Computed values

| crystal | symmetry | case | theory | result | expt. |
|---|---|---|---|---|---|
| CuInGeSe₄ | I-4 | - | r2SCAN+rVV10 | density ρ 5.35 g/cm^3; E_compound − E_competing phases -4 meV/atom; atomisation energy per atom 3.54 eV atom⁻¹ | - |
| calcium indium chromium selenide CaInCrSe₄ | Imma | - | r2SCAN meta-GGA | density ρ 4.71 g/cm^3; E_compound − E_competing phases 119 meV/atom; atomisation energy per atom 3.67 eV atom⁻¹ | - |
| sodium chromium oxide Na₄CrO₅ | I4 | - | r2SCAN+U | density ρ 3.13 g/cm^3; E_compound − E_competing phases 40 meV/atom | - |
| molybdenum gallium carbide Mo₂Ga₂C | P6₃/mmc | - | r2SCAN meta-GGA | density ρ 7.88 g/cm^3; E_compound − E_competing phases 19 meV/atom; atomisation energy per atom 5.06 eV atom⁻¹; density of states at the Fermi level 0.35 per eV per atom | - |
| sodium aluminum telluride Na₃AlTe₃ | P2₁/c | - | r2SCAN meta-GGA | density ρ 3.64 g/cm^3; E_compound − E_competing phases -19 meV/atom; atomisation energy per atom 2.93 eV atom⁻¹ | - |
| In16BAs15 | I-43m | - | r2SCAN+rVV10 | density ρ 5.62 g/cm^3; E_compound − E_competing phases 86 meV/atom; atomisation energy per atom 3.21 eV atom⁻¹; density of states at the Fermi level 0.22 per eV per atom | - |
| CsAu2Bi2 | P21/m | - | r2SCAN+rVV10 | density ρ 10.62 g/cm^3; E_compound − E_competing phases 36 meV/atom; atomisation energy per atom 2.89 eV atom⁻¹; density of states at the Fermi level 0.49 per eV per atom | - |
| ScNiZn intermetallic | Cmcm | - | r2SCAN meta-GGA | density ρ 6.13 g/cm^3; E_compound − E_competing phases -14 meV/atom; atomisation energy per atom 3.86 eV atom⁻¹; density of states at the Fermi level 0.57 per eV per atom | - |
| Hf2TiSe4 | C2/m | - | r2SCAN+rVV10 | density ρ 8.07 g/cm^3; atomisation energy per atom 5.56 eV atom⁻¹; density of states at the Fermi level 0.345 per eV per atom | - |
| nickel aluminum sulfide NiAl₂S₄ | P-3m1 | - | r2SCAN+rVV10 | density ρ 2.96 g/cm^3; E_compound − E_competing phases 15 meV/atom; atomisation energy per atom 4.56 eV atom⁻¹ | - |
| ordered Mg₀.₂Zn₀.₈Te | I-4m2 | - | r2SCAN+rVV10 | density ρ 5.27 g/cm^3; E_compound − E_competing phases 10 meV/atom; atomisation energy per atom 2.73 eV atom⁻¹ | - |
| Ag2ZnSiSeS3 | Cm | - | r2SCAN meta-GGA | density ρ 4.67 g/cm^3; E_compound − E_competing phases 46 meV/atom; atomisation energy per atom 3.45 eV atom⁻¹ | - |
| copper aluminum fluoride Cu₁₆Al₃₂F | Fmmm | spin-restricted | r2SCAN meta-GGA | density ρ 4.48 g/cm^3; atomisation energy per atom 3.86 eV atom⁻¹; density of states at the Fermi level 0.286 per eV per atom | - |
| Mn5Si3-type Y₅Si₃ | - | - | r2SCAN meta-GGA | density ρ 4.43 g/cm^3; E_compound − E_competing phases -54 meV/atom; atomisation energy per atom 5.11 eV atom⁻¹; density of states at the Fermi level 0.51 per eV per atom | density 4.56 g/cm³ (X-ray) |
| thallium copper selenide TlCu₄Se₃ | P4/mmm | - | r2SCAN+rVV10 | density ρ 7.62 g/cm^3; E_compound − E_competing phases 20 meV/atom; atomisation energy per atom 3.61 eV atom⁻¹; density of states at the Fermi level 0.33 per eV per atom | - |
| VNi15Al4 | P4/m | - | r2SCAN meta-GGA | density ρ 7.91 g/cm^3; E_compound − E_competing phases -3 meV/atom; atomisation energy per atom 4.84 eV atom⁻¹; density of states at the Fermi level 0.64 per eV per atom | - |
| Mg₂AgAl intermetallic | Cmcm | - | r2SCAN meta-GGA | density ρ 4.05 g/cm^3; E_compound − E_competing phases 15 meV/atom; atomisation energy per atom 2.59 eV atom⁻¹; density of states at the Fermi level 0.27 per eV per atom | - |
| Bi3ScO6 | R-3 | - | r2SCAN meta-GGA | density ρ 8.00 g/cm^3; E_compound − E_competing phases 119 meV/atom; atomisation energy per atom 4.60 eV atom⁻¹ | - |
| tantalum telluride Ta₂Te₃ | C2/m | - | DFT-LDA | density ρ 9.94 g/cm^3; E_compound − E_competing phases -13 meV/atom; density of states at the Fermi level 0.43 per eV per atom | - |
| TaCr2 | P63/mmc | - | r2SCAN+rVV10 | density ρ 11.62 g/cm^3; E_compound − E_competing phases 57 meV/atom; atomisation energy per atom 5.22 eV atom⁻¹; density of states at the Fermi level 0.76 per eV per atom | density 11.2 g/cm³ (C14) |
| ordered In₀.₂₅Ga₁.₇₅O₃ | P-1 | - | r2SCAN meta-GGA | density ρ 6.04 g/cm^3; E_compound − E_competing phases 7 meV/atom; atomisation energy per atom 4.87 eV atom⁻¹ | - |
| vanadium gallium germanide V₁₂Ga₃Ge | Pmmm | - | r2SCAN meta-GGA | density ρ 6.90 g/cm^3; E_compound − E_competing phases 36 meV/atom; atomisation energy per atom 4.53 eV atom⁻¹; density of states at the Fermi level 1.08 per eV per atom | - |
| zirconium boride Zr₂B | P-6m2 | - | r2SCAN meta-GGA | density ρ 6.34 g/cm^3; E_compound − E_competing phases 21 meV/atom; atomisation energy per atom 6.37 eV atom⁻¹; density of states at the Fermi level 0.52 per eV per atom | - |
| CsCl-type MgPd | Pm-3m | - | r2SCAN meta-GGA | density ρ 6.93 g/cm^3; E_compound − E_competing phases -78 meV/atom; atomisation energy per atom 3.63 eV atom⁻¹; density of states at the Fermi level 0.40 per eV per atom | - |
| stannite Cu2BeSnSe4 | I-42m | - | r2SCAN+rVV10 | density ρ 5.58 g/cm^3; E_compound − E_competing phases 31 meV/atom; atomisation energy per atom 3.77 eV atom⁻¹; density of states at the Fermi level 0.02 per eV per atom | - |
| Zn2SeS | P-4m2 | - | r2SCAN meta-GGA | density ρ 4.76 g/cm^3; E_compound − E_competing phases 10 meV/atom; atomisation energy per atom 3.00 eV atom⁻¹ | - |
| Pt₂Bi₅ intermetallic | C2/c | - | r2SCAN+rVV10 | density ρ 12.62 g/cm^3; E_compound − E_competing phases 53 meV/atom; atomisation energy per atom 3.75 eV atom⁻¹; density of states at the Fermi level 0.45 per eV per atom | - |
| MgSi(BO₃)₂ | R-3 | - | r2SCAN meta-GGA | density ρ 3.46 g/cm^3; E_compound − E_competing phases 60 meV/atom; atomisation energy per atom 6.33 eV atom⁻¹ | - |
| hafnium tantalum carbide HfTa₃C₂ | P-3m1 | - | DFT-LDA | density ρ 14.93 g/cm^3; E_compound − E_competing phases 40 meV/atom; density of states at the Fermi level 0.52 per eV per atom | - |
| wurtzite-kesterite Ag₂ZnSiS₄ | - | - | r2SCAN meta-GGA | density ρ 4.36 g/cm^3; E_compound − E_competing phases -16 meV/atom; atomisation energy per atom 3.56 eV atom⁻¹ | density 4.366 g/cm³ (monoclinic, calculated from X-ray cell) |
| niobium iron phosphide Nb₄FeP | P4/mcc | - | r2SCAN meta-GGA | density ρ 8.02 g/cm^3; E_compound − E_competing phases 131 meV/atom; atomisation energy per atom 5.99 eV atom⁻¹; density of states at the Fermi level 0.80 per eV per atom | - |
| LiSr₁₂Cu₁₁Sc₁₂Se₃₆ | Imm2 | - | r2SCAN meta-GGA | density ρ 5.21 g/cm^3; E_compound − E_competing phases 4 meV/atom; atomisation energy per atom 4.57 eV atom⁻¹ | - |